First-principles data

Ga on W's site in free-standing monolayer 2H-WSe2 / r2SCAN+rVV10 / most stable charge with Fermi level in mid gap: 0.00 e
amorphous SiO2 with 4.1 OH per nm², band of the symmetric Si-Cl stretch of Cl bonded to Si (mixed with the skeletal bend at Si bonded to C, two Cl and O; one mode per cell) at the reacting site after the step O-H* + Si(nPr)Cl3 → O-Si(nPr)Cl2* + HCl, 1.5 nm² cell / r2SCAN+rVV10 (remark: one small patch, and a learned potential made the glass; the product may have lower forms; less sure, as it couples to atoms that were held) / share of the named motion in the band: 47 %
monoclinic HfO2 (P21/c), Cu on Hf's site, net spin 1 μB at charge 0 and 2 μB at charge -1, in a metastable form at charge 0 / HSE06 (remark: the same atoms are lower as another defect; may be a broken-symmetry spin state; the spin is unsure; such energies were too low in their lab check) / vertical emission energy if radiative (electron capture at charge 0): 3.90 eV
aqueous half-reaction [Cu(C3H2O4)(H2O)3] + e⁻ ⇌ [Cu(C3H2O4)(H2O)2]⁻ + H2O, ligand, in any protonation state: malonate / r2SCAN-D4/SMD//B3LYP-D4 with no outer waters and a literature proton hydration energy (remark: the same calculation in ωB97M-V/SMD missed its lab check; the method's mean absolute error on like measurements is 0.26 V) / standard reduction potential vs SHE: -0.37 V
gaseous Al(SiMe3)Cl, name: chloro(trimethylsilyl)aluminium / CCSD(T)//ωB97X-D3(BJ) (remark: not checked against measurements) / vertical ionization energy: 6.97 eV / adiabatic ionization energy (the cation is rearranged): 6.00 eV / vertical electron affinity: 1.16 eV / adiabatic electron affinity: 1.62 eV / anion vertical detachment energy: 1.96 eV
amorphous InGaZnO4 of low density (5.24 g/cm³), O atom (neighbours Ga at 1.84 Å (which has 4 O), Ga at 1.88 Å (3 O), In at 2.07 Å (5 O); 2.97 Å from the defect) at an O vacancy (charge 0; the missing O was bonded to 1 In, 1 Ga and 1 Zn; nearest metals Ga at 1.5 Å, Zn at 1.7 Å, In at 2.3 Å, Zn at 3.0 Å and Zn at 3.2 Å) / HSE06 ΔSCF on r2SCAN geometries (remark: not checked against measurements; a learned potential made the glass; the structure isn't a minimum in HSE06) / core-level O 1s binding-energy shift (relative to its element's mean in the defect-free film): 0.45 eV
β-Si3N4(0001) with 6.0 NH2 and 6.0 NH per nm², band of the antisymmetric N-H stretch of hydrogen-bonded NH2 bonded to Si (one mode per cell) at the reacting site after the step N-H* + MoF6 → N-MoF5* + HF, 1.5 nm² cell / PBEsol (remark: not checked against measurements; the product may have lower forms; rough, from few k-points) / infrared intensity (per cell, summed over both in-plane directions): 76 km/mol
Ru(0001), with a quarter layer of O in hcp hollows (2×2), surface Ru atom (bonded to O and 9 Ru, and to 2 C and Ru of the adsorbate; 1.0 Å below the adsorbate-free surface's top heavy atom; one of 3 alike) beside intact adsorbed tricarbonyl(1,3-cyclohexadiene)ruthenium, coverage 0.99 per nm² / PBEsol ΔSCF on r2SCAN+rVV10 geometries (remark: its lab check passed, but had no case like this) / core-level Ru 3d5/2 binding energy (from the Fermi level, calibrated to one measured line): 280.20 eV / core-level Ru 3d5/2 binding-energy shift (relative to the substrate's own line): 0.21 eV
otherwise H-passivated Si(001)-(2 × 1) surface, reaction SiF4(g) → SiF3* + F* (dissociative adsorption) at the two atoms of one dimer (bare Si and bare Si), 2.36 nm² surface cell / r2SCAN+rVV10 (remark: its k-points omit Γ, so the gap may be too wide) / highest occupied level of the slab (before the step, relative to vacuum): -5.15 eV / lowest unoccupied level of the slab (before the step, relative to vacuum): -3.98 eV
gaseous Co(C2H4)2, name: bis(ethylene)cobalt / ωB97X-D3(BJ) / Co-C distance (center to ligand): 1.993 Å / C2H4-Co-C2H4 angle: 180 degrees
HfZrO4 (Pc), La on Hf's site, polar orthorhombic phase, Hf and Zr in alternate (001) planes, charge +2, spin 3/2, about C1 symmetry, nucleus: Zr with 7 O at 2.03 to 2.28 Å, 7.65 Å from the atom with the most spin / DD-PBE0 on HSE06 geometries (remark: a lower, rearranged state exists; the defect's images may have set the spin's place) / quadrupole coupling eQVzz/h of ⁹¹Zr: 23.3 MHz / net spin on the atom (in its Voronoi cell): 0.008 electrons
ring-opening step cyclo[C(CHC)CHCHCHCH]* -> CHCHCHCHCCHC* on the Ni(111) surface / harmonic transition-state theory on rev-vdW-DF2 (remark: this method missed its lab check on barriers) / log10 of the forward rate constant in s⁻¹ (200 °C): 4.5 / log10 of the forward rate constant in s⁻¹ (300 °C): 6.0 / log10 of the forward rate constant in s⁻¹ (400 °C): 7.1 / log10 of the backward rate constant in s⁻¹ (300 °C): 11.0
clean Mo(110), reaction Si(nPr)(OMe)3 → SiC5H13O2* + CH2O* + H* (in which further bonds part too; Si(nPr)(OMe)3 = trimethoxy(propyl)silane), 1.12 nm² surface unit cell, gas-phase pressure of 10 Pa / transition-state theory on optB88-vdW//r2SCAN+rVV10 (remark: r2SCAN+rVV10 missed its lab check on sticking probabilities; with estimated vibrations) / log10 of the reaction probability per collision (250 °C): 0.0
H-terminated 4H-SiC(000-1), reaction SiH4(g) + H* → SiH3* + H2(g) (exchange with a surface group; the molecule's Si atom gives one of its own H atoms to the leaving group, and takes the surface's) at a surface C atom, 0.98 nm² surface cell / r2SCAN+rVV10 / length of the new Si-C bond in the product: 1.86 Å / length of the new Si-H bond in the product: 1.49 Å
a regular Si-O bond near the interface of amorphous SiO2 on amorphous InGaZnO4 (model 2), 2.1 Å into the amorphous SiO2 from interface 1, total charge 0, reaction: Si-O + HF → Si-F + H-O / r2SCAN (remark: one path at one site in one model; may include a change elsewhere in the stack; not checked against measurements) / energy of the initial state relative to the neutral site alone and HF in the gas: -0.12 eV / energy of the transition state relative to the neutral site alone and HF in the gas: 1.81 eV / energy of the final state relative to the neutral site alone and HF in the gas: 1.02 eV
Ti interstitial impurity inside a free-standing trigonal-prismatic (2H) WS$_2$ monolayer / r2SCAN+rVV10 (remark: the same atoms are lower as another defect; such values missed their lab check) / transition level above valence band (-1/-2): 2.52 eV / transition level below conduction band (-1/-2): -0.55 eV / transition level relative to the vacuum level (-1/-2): -3.43 eV
vacant O site near the boundary between non-crystalline HfO$_2$ and non-crystalline In$_3$GaZn$_2$O$_8$, mixed Ga/Hf/Zn coordination (1/1/1), 0.5 Å inside a-In$_3$GaZn$_2$O$_8$ from interface 1 / TASK (remark: one site in one model; the glass itself may hold the carrier; a lower structure may be missing; the same calculation in HSE06 missed its lab check) / transition level above valence band of amorphous In3GaZn2O8 (+2/0): 0.96 eV
gas-phase dissociation B(O)Me → BO + CH3 / B2GP-PLYP-D3(BJ)//ωB97X-D3(BJ) (remark: not checked against measurements) / bond dissociation energy at 0 K: 4.84 eV
tetragonal tantalum nitride (Ta$_4$N$_5$) (I4/m), interstitial Cu atom / optB86b-vdW on r2SCAN geometries (remark: not checked against measurements) / solution energy (against bulk Cu): 2.40 eV